Computed values

Calculations on a Sc_Sn center in fluorite-type PtSn2 (1 in 16) with rMS-RPBEl yield a density of states within about 0.4 eV of the Fermi energy of 0.342 states/eV per atom.
Calculations on a neutral V_Al center (site 1 of 6) in Al6 Ir1 Ni1 Ru4 (P4mm, #99) (48-atom cell) with PBEsol yield a density of states within about 0.4 eV of the Fermi energy of 0.616 states/eV per atom.
Calculations on a Li_Mg center in Au3 Cu1 Mg1 (C2/c, #15) (1 in 6) with r2SCAN yield a density of states within about 0.4 eV of the Fermi energy of 0.276 states/eV per atom.
Calculations on a neutral N interstitial in TaWCr2 (P4/mmm) (32-atom cell) with r2SCAN+rVV10 yield a density of states within about 0.4 eV of the Fermi energy of 0.596 states/eV per atom.
With r2SCAN+SOC, we obtain for Ag3TeSe4 (Pmn21) a density of states within about 0.4 eV of the Fermi energy of 0.410 states/eV per atom.
Calculations on Ta4Rh3 (P6/mmm) with HSE06 (remark: doubtful: the average over energy may be far from the value at the Fermi level itself, and can even change the other way) yield a density of states within about 0.4 eV of the Fermi energy of 0.570 states/eV per atom.
Calculations on a neutral Al vacancy (5-fold site) in SrPtAl6 (P4/mmm) (32-atom cell) with rVV10 yield a density of states within about 0.4 eV of the Fermi energy of 0.333 states/eV per atom.
With r2SCAN, we obtain for a neutral Ni-on-Fe antisite (next to 4 Ni and 8 Pd) in MnFe2Pd4Ni5 (P4mm) (48-atom cell) a density of states within about 0.4 eV of the Fermi energy of 0.631 states/eV per atom, a spin polarization ratio near the Fermi energy of -53.78 %, a M_tot per cell of 59.47 μ_B and a largest local magnetic moment (spin contribution) of 3.891 μ_B.
With PBEsol, we obtain for a Ga_Zn center in Ba1 Ni3 Zn2 (P6/mmm, #191) (16.7% Ga) a density of states within about 0.4 eV of the Fermi energy of 0.486 states/eV per atom.
With HSE06, we obtain for a neutral Pb_Yb center in Cu1 Pb1 Se3 Yb1 (Cmcm, #63) (36-atom cell) a density of states within about 0.4 eV of the Fermi energy of 0.551 states/eV per atom.
With vdW-DF2, we obtain for La4InGe (P21/m) a density of states within about 0.4 eV of the Fermi energy of 1.232 states/eV per atom.
Calculations on a Zr_Hf center (7-fold site) in Ag1 Hf5 Sn3 (P63/mcm, #193) (1 in 20) with OFR2 yield a density of states within about 0.4 eV of the Fermi energy of 0.695 states/eV per atom.